Computed values

PBEsol on rescaled r²SCAN geometries run on an extra O atom in amorphous Ni50Zr50, in one cell, at the most stable site, with nearby atoms Zr 2.25, Zr 2.26, Zr 2.27, Zr 2.34, Zr 2.34, Zr 2.39 Å away, without zero-point energy (remark: not checked against measurements; a site's energy may be too low, if the glass itself settled; a most stable site has a host atom moved to another place, and a lower one may have been missed; a learned potential made the glass) finished: solution energy at the most stable site (per atom, from triplet O2 gas) = -5.05 eV
r²SCAN ΔSCF on r²SCAN+rVV10 geometries run on bare GaAs(110), surface Ga atom (bonded to 3 As, and to N of the adsorbate; 0.2 Å below the adsorbate-free surface's top heavy atom) beside intact adsorbed SiH(NMe2)3, coverage 0.74 per nm² (remark: its lab check passed, but had no case like this) finished: core-level Ga 2p3/2 binding-energy shift (relative to the substrate's own line) = 0.08 eV, initial-state part of the Ga 2p3/2 shift (relative to the substrate's own line) = -0.19 eV, final-state (screening) part of the Ga 2p3/2 shift (relative to the substrate's own line) = 0.27 eV
r²SCAN+rVV10 run on a-SnO2, reaction Sn-O + NH3 → Sn-NH2 + H-O of one molecule with one Sn-O bond, one typical site with d(Sn–O) = 2.12 Å, CN(attacked Sn) = 6 O, CN(leaving O) = 4 Sn, ∠Sn–O–Sn = 95°, 100° and 117° to this bond (remark: barely checked against measurements; a learned potential made the glass; other bonds change too; probably about 0.2 eV too low, to judge by coupled cluster on molecules; the search is unsure in glasses with a metal) finished: transition-state energy (relative to the free gas and the empty glass) = 2.61 eV
LAK with a full core hole on r²SCAN geometries run on amorphous Ga-Zn mixed oxide with a molar Ga-to-Zn ratio of 1:1, O atom (neighbours Ga at 1.83 Å (which has 4 O), Zn at 1.94 Å (4 O), Zn at 1.99 Å (4 O)), pristine structure from quench run 7, 1 eV line broadening, absolute energy scale set by the measured peak of ZnO (remark: not checked against measurements; a learned potential made the glass) finished: peak cross-section of the O K-edge absorption (1st of 2 peaks) = 1.15 Mb, peak cross-section of the O K-edge absorption (2nd of 2 peaks) = 0.47 Mb
HSE06 hybrid DFT run on β-gallium sesquioxide, Os(Ga) defect, charge +1, spin 1, on the Ga site with 6 O at a mean 2.00 Å, about Cs symmetry, nucleus: Ga with 6 O at 1.91 to 2.16 Å, 3.14 Å from the atom with the most spin, mean of 2 alike finished: quadrupole coupling eQVzz/h of ⁶⁹Ga = 12.5 MHz, field-gradient asymmetry η = 0.55, net spin on the atom (in its Voronoi cell) = 0.007 electrons, net s spin on the atom (in its PAW sphere) = 0.004 electrons, net p spin on the atom (in its PAW sphere) = 0.003 electrons
B3LYP-D4/C-PCM with 12 explicit outer waters run on [VF4(OH)(H2O)]⁻ anion in water, octahedral, spin multiplicity 2 finished: mean bond length from V to F = 1.859 Å, mean bond length from V to hydroxide = 1.805 Å, mean bond length from V to water = 2.144 Å, number of hydrogen bonds donated to the outer waters = 3, number of hydrogen bonds accepted from the outer waters = 6
r²SCAN+rVV10 run on Pt(110)/m-ZrO2(001) (P21/c)/Pt(110) capacitor under short-circuit boundary conditions, 8 cation planes thick, clamped to the polar phase's lattice, twofold axis a along the polar phase's long axis, fcc Pt strained to fit the film, abrupt single-domain model, at the wider of its two interfaces (remark: not checked against measurements; the electrode is strained by up to 5.3%; an electrode reconstructed; the film reconstructed here) finished: distance from the film's outermost cations to the electrode's first plane = 2.66 Å, buckling of the electrode's first plane = 1.32 Å, Bader charge of the nearer half of the electrode = -0.49 e/nm², mean Bader charge of the film's outermost O = -1.16 e, greatest height of the film's O beyond its outermost cations = 1.27 Å
r²SCAN ΔSCF on r²SCAN+rVV10 geometries run on O/TiN(111) (1 ML in bulk-continuation N sites, 1/3 of the O present as OH), N atom (in C11H24HfN3, which has no bond to the surface; bonded to 2 C and Hf; one of 2 alike) of reacted HfCp(NMe2)3 (turned into C11H24HfN3 (with H from the slab, with no bond to the surface)), surface concentration Γ = 0.62 nm⁻² (remark: its lab check passed, but had no case like this; an idealized termination; other products may be lower) finished: initial-state part of the N 1s shift (relative to the substrate's own line) = 0.94 eV
optB88-vdW//rev-vdW-DF2 run on B-precovered Mo(110) (23.2 B per nm²) with adsorbed CH3C(CH2)CH3, lateral cell area: 1.12 nm² (remark: the same calculation in rev-vdW-DF2 missed its lab check on clean surfaces) finished: adsorption energy (negative if bound) = -1.51 eV, change in adsorption energy from the clean surface (positive if weaker) = 0.00 eV
PBEsol on HSE06 geometries run on sinoite (disilicon dinitride oxide), B(Si)–Al(Si) pair, charge 0, spin 1, about C1 symmetry, nucleus: Si with 1 O at 1.62 Å and 3 N at 1.70 to 1.77 Å, 1.77 Å from the atom with the most spin finished: net spin on the atom (in its Voronoi cell) = 0.004 electrons
PBEsol on HSE06 geometries run on c-elemental silicon, Te(Si)–Te(Si) pair, charge +1, spin 1/2, about C3v symmetry, nucleus: Te with 3 Si at 2.57 Å, part of the defect, 4.18 Å from the atom with the most spin (remark: probably depends on the cell's size; the isotropic part lacks core polarization; in a test radical the isotropic part was over 25% off the all-electron value) finished: isotropic ¹²⁵Te hyperfine coupling a = -216 MHz, axial ¹²⁵Te hyperfine coupling b (A∥ = a + 2b) = -5.95 MHz
r²SCAN+rVV10 run on lone Si ad-atom directly on InP(110), with no layer in between (remark: this method missed its lab check on barriers; the adatom is metastable, as it's lower once it enters or rearranges the surface; a lower route may have been missed) finished: hopping diffusion barrier in the second easiest direction = 0.786 eV
RPBE run on nickel at the [1-10] tilt Σ11 (332) symmetric coincidence-site-lattice grain boundary in FCC Cu, one solute per 1.20 nm² of boundary area (remark: the same calculation in r2SCAN missed its lab check) finished: segregation energy from a substitutional site in bulk Cu (negative if bound) (most stable site) = 0.00 eV
optB88-vdW//rev-vdW-DF2 run on reaction Si2Cl6* → SiCl2SiCl3* + Cl* on Si-terminated CoSi2(111) precovered with 2.7 Me-amd per nm², 1.49 nm² cell, Me-amd: N,N'-dimethylacetamidinate (remark: the same calculation in rev-vdW-DF2 missed its lab check on clean surfaces' barriers; the layer has a lower arrangement that the search missed; the barrier may be too low, as DFT didn't follow the whole path) finished: activation barrier from the adsorbed reactant = 0.18 eV, energy of the transition state relative to the gas-phase reactant = -0.61 eV
HSE06 on r²SCAN geometries run on amorphous Ga-Zn mixed oxide with a molar Ga-to-Zn ratio of 2:1, O atom (bonded to 2 Ga and 1 Zn; 3.19 Å from the defect) at an O vacancy (charge +2; the missing O was bonded to 3 Ga; nearest metals Ga at 1.9 Å, Ga at 1.9 Å, Ga at 2.1 Å, Ga at 3.2 Å and Zn at 3.5 Å) (remark: such values missed their lab check; a learned potential made the glass; includes a lasting rearrangement of the glass) finished: quadrupole coupling C_Q of ¹⁷O = 4.45 MHz
r2SCAN meta-GGA run on interstitial hydrogen close to the interface of o-Hf0.5Zr0.5O2(100) with amorphous SiO2, host a-SiO2, depth from interface 1: 1.8 Å, bonded neighbors: 1 O at q = +1, 1 Si at q = -1 (remark: one site in one model; a metastable level in HSE06; the H stays a proton, with its electrons on the stack's own atoms; its depth differs with its charge; the same calculation in HSE06 missed its lab check) finished: transition level above valence band of orthorhombic Hf0.5Zr0.5O2 (0/-1) = 1.76 eV
optB88-vdW on rev-vdW-DF2 geometries run on bare Ta(110), ordered monolayer of the alkyne C10H18 (R-C≡CH → RCC* + ½ H2, R = octyl), 5.21 molecules per nm², 2 per cell (remark: this kind of calculation missed its lab check; such changes were mostly too negative; noisy by about 0.05 eV) finished: change in work function on coating = -0.85 eV
HSE06 on r²SCAN+rVV10 geometries run on single-layer α-In2Se3-structured AlInSe3 with atomic planes Se/Al/Se/In/Se from the bottom up, relaxed starting from the polar arrangement, bottom metal 4-fold, top metal 6-fold coordinated (remark: not checked against measurements; another form is lower than the polar one) finished: calculated band gap = 1.82 eV
r²SCAN molecular dynamics run on reconstructed a-HfO2 surface with F, recoil ejection of F from the surface, outermost F coordinated to 1 Hf of the surface, kicked straight out along the normal, lateral cell area 1.19 nm², 0 K (remark: not checked against measurements; the fragment may still share charge with the slab where its flight was stopped; a learned potential made the glass; from the kinematics of one elastic head-on hit from behind, so not a sputtering threshold) finished: minimum He ion energy to give the threshold recoil = 13.6 eV, minimum Ne ion energy to give the threshold recoil = 7.84 eV, minimum Ar ion energy to give the threshold recoil = 8.96 eV, minimum Kr ion energy to give the threshold recoil = 13.0 eV, minimum Xe ion energy to give the threshold recoil = 17.7 eV, minimum electron energy to give the threshold recoil = 63.8 keV
r2SCAN meta-GGA run on amorphous In-Ga-Zn oxide (In:Ga:Zn = 1:1:2), Zn atom (bonded to 4 O; 3.72 Å from the defect) at an O vacancy (charge +2; the missing O was bonded to 1 In and 2 Zn; nearest metals Zn at 2.0 Å, Zn at 2.4 Å, In at 2.7 Å, Ga at 3.1 Å and Ga at 3.5 Å) (remark: such values missed their lab check; a learned potential made the glass) finished: quadrupole coupling C_Q of ⁶⁷Zn = 47.3 MHz, field-gradient asymmetry η = 0.17
HSE06-D3(BJ)//r²SCAN+rVV10 run on (101) face of α-cristobalite (SiO2) bearing 4.9 single silanols (≡Si–OH) per square nanometre, reaction O-SiH2(NHtBu)* + HCOOH → O-SiH2(O2CH)* + tBuNH2 (co-reactant's ligand exchange; following O-H* + SiH2(NHtBu)2 → O-SiH2(NHtBu)* + tBuNH2; the grafted Si is bonded to one O of the surface), lateral cell size 1.63 nm² (remark: r2SCAN+rVV10 missed its lab check on barriers; a barrierless path may exist; a higher saddle may lie on the way; a lower path may exist; the by-product is still bonded; the saddle covers only a later part of the step; the saddle covers only part of the step) finished: reverse barrier (from the adsorbed products) = 0.02 eV
DFT (PBEsol) run on single Na adatom on the Ir(111) surface (remark: the same calculation in r2SCAN+rVV10 missed its lab check on metal adatoms) finished: adsorption energy from the free atom (negative if bound) = -2.747 eV
r²SCAN with a full core hole run on amorphous In-Ga-Zn oxide (In:Ga:Zn = 4:1:1), O atom (neighbours Zn at 2.02 Å (which has 4 O), In at 2.16 Å (5 O), In at 2.16 Å (6 O), In at 2.39 Å (7 O)), defect-free, quenched sample 6, 1 eV broadening, energy scale calibrated to ZnO's measured peak (remark: such values missed their lab check; a learned potential made the glass) finished: onset of the O K-edge absorption (where the cross-section reaches 0.25 Mb) = 531.59 eV, centroid of the O K-edge absorption (over 528 to 548 eV) = 538.02 eV, peak energy of the O K-edge absorption (1st of 2 peaks) = 533.5 eV, peak energy of the O K-edge absorption (2nd of 2 peaks) = 537.3 eV
r2SCAN meta-GGA run on rhombohedral lanthanum aluminium oxide, Li(Al) defect finished: Bader charge of the Li atom (defect charge 0) = 0.88 e, Bader charge of the Li atom (defect charge -2) = 0.89 e
rev-vdW-DF2 run on reaction Hf(CH3)(NH2)Cp2* → Hf(NH2)Cp2* + CH3* on Hf/N-terminated HfN(100) (remark: this method puts whole depositions too far uphill) finished: reaction energy (each species adsorbed separately) = -0.27 eV
r²SCAN+rVV10 run on fully hydrogen-covered diamond(111), a single H on each outermost C, etch step (*C)2CH2 + H(g) → (*C)CH3 + *C• (H• breaking the C-C back bond; once the site has reacted with 1 H2), A = 0.88 nm² per surface cell finished: C-H distance at the transition state (a bond that the reaction forms) = 1.56 Å, C-C distance at the transition state (a bond that the reaction breaks) = 1.89 Å, lower bound on the transition state's imaginary frequency = 1258 cm-1
ωB97M-V//r²SCAN+rVV10 run on β-Si3N4(0001) terminated with 6.0 NH2/nm² and 6.0 NH/nm², etch step (*N)2(*NH)SiF + HF(g) + NH3(g) → (*N)(*NH)SiF2 + *NH + NH3(g) (HF breaking the Si-N back bond (to *N), with NH3 as the proton's relay), A = 1.50 nm² per surface cell (remark: not checked against measurements; a proton is already shared or passed in the adsorbed state) finished: co-adsorption energy of both molecules before reaction (negative if bound) = -1.06 eV
RPBE//rev-vdW-DF2 run on Mo(OH)Cl4* dissociating to MoCl4* + OH* on Mo/Si-terminated tetragonal MoSi2 (110) (remark: this method puts whole depositions too far uphill) finished: reaction energy (each species adsorbed separately) = -0.28 eV
HSE06 hybrid DFT run on ordered Hf0.5Zr0.5O2 (Pc), v(O)–Y(Zr) pair, polar orthorhombic phase, Hf and Zr in alternate (001) planes, charge 0, spin 1/2, on the O site with 1 Hf and 2 Zr at a mean 2.11 Å, about C1 symmetry, nucleus: Y with 7 O at 2.20 to 3.00 Å, part of the defect, 3.82 Å from the atom with the most spin (remark: the isotropic part lacks core polarization) finished: isotropic ⁸⁹Y hyperfine coupling a = -71.1 MHz, axial ⁸⁹Y hyperfine coupling b (A∥ = a + 2b) = -6.10 MHz
HSE06 on r²SCAN geometries run on amorphous In-Ga-Zn oxide (In:Ga:Zn = 1:1:4), Zn atom (bonded to 3 O; to 4 O without the defect; 1.71 Å from the defect) at an O vacancy with one H 3.0 Å away (charge -1; as H on metal; the missing O was bonded to 1 In and 2 Zn; the metals nearest to the vacant site are In at 1.5 Å, Zn at 1.7 Å, Zn at 2.6 Å, Ga at 3.1 Å and Zn at 3.1 Å) (remark: such values missed their lab check; a learned potential made the glass; metals trap two of the electrons, and in HSE06 such forms are almost never as stable as charge +1) finished: quadrupole coupling C_Q of ⁶⁷Zn = 14.2 MHz
r²SCAN+rVV10 with HSE06 band edges run on tetragonal ordered Ga0.5Al0.5Sb (P-4m2), Pt(Al) defect, ordered alloy, under the most favorable growth conditions for the defect, Δμ_Pt = -1.91 eV and Δμ_Al = -0.48 eV relative to the elemental phases (remark: not checked against measurements) finished: formation energy with Fermi level at valence band top (charge -1) = 3.46 eV, formation energy with Fermi level at valence band top (charge -2) = 4.48 eV
LC-ωPBE-D3(BJ)/SMD//B3LYP-D4 run on the aqueous cleavage of the Si-O bond of Si(OH)2-O in the ring Si(OH)2O(SiH2O)2 (a cluster model of strained SiO2) by F⁻ with NH4⁺, 3 further explicit waters, etchant at 1 mol/L, its parts already together, associative path (remark: this method missed its lab check; the change with temperature is unreliable) finished: log10 of the Eyring rate per bond in s⁻¹ (80 °C, 1 mol/L of preassociated etchant) = 3.2